DFT results

formula	symmetry	case	functional	result
γ-ZrH	-	-	r2SCAN meta-GGA	frequency of the highest optical mode at q = 0 neglecting LO–TO splitting 1316 1/cm; lowest optic-mode frequency ω_opt,min 150 1/cm; H vibrational wavenumber (in phase with its own images) 1230 1/cm
rhombohedral MgAl2Te4	R-3m, #166	carriers: electrons	HSE06 with spin-orbit coupling where it matters	average electron effective mass 0.34 m_0
monoclinic ordered BiAcI0.5Br0.5	P21/m, #11	-	the learned potential PET-MAD, at its own relaxed structure and not DFT's	mean atomic volume of the MLFF-optimized structure 38.76 Å3/atom; MLIP formation energy (MLIP-relaxed structures) -1.409 eV atom⁻¹; MLIP energy above competing phases (MLIP-relaxed structures) 32 meV/atom
hexagonal CaTaN2	P63/mmc, #194	-	DFT (PBEsol)	magnetic moment 0.00 μ_B/atom